{"formula": "Ca2ScNpN4", "sg": "P2/m", "xc": "r²SCAN", "hole mass along the b-axis [m_0]": 0.61, "hole eff. mass (17° from ab-plane normal) [m_0]": 7.7, "valence-band hole effective mass at an angle of 17° to a [m_0]": 25}
{"formula": "CaSnS3", "sg": "R-3", "xc": "r²SCAN", "hole effective mass in the ab plane [m_0]": 1.2, "c-axis hole mass mh,c [m_0]": 2.9}
{"formula": "Ag4TiS4", "sg": "I-42m", "xc": "r²SCAN", "hole effective mass in the ab plane [m_0]": 0.84}
{"formula": "Rb2Na2SiO4", "sg": "Pbca", "xc": "r²SCAN", "hole eff. mass (a direction) [m_0]": 24, "c-axis hole mass mh,c [m_0]": 25, "hole mass along the b-axis [m_0]": 26}
{"formula": "InVBr2F", "sg": "P4/mmm", "xc": "r2SCAN+U", "hole effective mass in the ab plane [m_0]": 7.6, "c-axis hole mass mh,c [m_0]": 6.9}
{"formula": "C6H13InO3", "sg": "P1", "xc": "r2SCAN+rVV10", "effective hole mass along a direction 7 degrees from the crystallographic b axis [m_0]": 11, "effective mass of holes in a direction inclined at 19° to [101] [m_0]": 30, "effective mass of holes in a direction inclined at 14° to [10−1] [m_0]": 36}
{"formula": "Li3Co3MnO8", "sg": "C2/m", "xc": "r2SCAN+U", "valence-band hole effective mass at an angle of 8° to a [m_0]": 4.1, "hole mass along the b-axis [m_0]": 5.6, "hole eff. mass (8° from ab-plane normal) [m_0]": 6.6}
{"formula": "Y2NiMnO6", "sg": "C2/m", "xc": "r2SCAN+U", "hole mass along the b-axis [m_0]": 0.59, "effective hole mass along a direction tilted 4° from the c axis [m_0]": 0.63, "hole effective mass at 4° from the normal to the bc plane [m_0]": 11}